formula & symmetry & system & method & result \\
\hline
ordered Mg₀.₅Hg₀.₅Se & #122 & [001] axis strained uniaxially by -2% & HSE & mean transverse strain 0.836 % \\
As₃IO₄ & #123 & - & LAK & density of states within about 0.2 eV of the Fermi level 0.041 states/eV per atom \\